Simulation summary

rev-vdW-DF2 predicts that a 2D sheet of CdI2-type magnesium dichloride (3 monolayers) has an ionization energy of 8.2 eV.